{"formula": "H interstitial near the amorphous Al2O3/amorphous InGaZn4O7 interface", "case": "4.4 Å deep in the amorphous InGaZn4O7 measured from interface #2, number of bonds: 1 to O for charge +1 e, 1 to In and 1 to Zn for charge -1 e", "xc": "TASK", "remark": "one site in one model; shallow levels aren't counted; its depth differs with its charge", "equilibrium trap charge state with EF at Ev of a-InGaZn4O7 [e]": 1, "most stable charge state when EF lies at the CBM of a-InGaZn4O7 [e]": -1}